{"compound": "PtCd2O4", "space_group": "Pbam", "method": "r2SCAN", "calculated Eg^dir [eV]": 1.09, "calculated Eg (with SOC) [eV]": 1.00}